Computed values

When Tiᵢ in diamond cubic Si [Fd3̄m, #227] (charge +1, spin 3/2, about Td symmetry, nucleus: Si with 4 Si at 2.36 Å, 8.06 Å from the atom with the most spin, mean of 24 alike) is calculated with PBEsol on HSE06 geometries (remark: the isotropic part lacks core polarization), the isotropic hyperfine interaction with the ²⁹Si nucleus is -2.17 MHz and the b(²⁹Si) (A∥ = a + 2b) is -0.07 MHz.